PtNi₃Ge₂Si₂ in Pm, -1% uniaxial strain parallel to [010] by PBEsol => electronic density of states near the Fermi level (within about 0.4 eV) 0.304 states/eV per atom, strain energy per atom 0.440 meV/atom, uniaxial stress σ (positive in tension) -1.206 GPa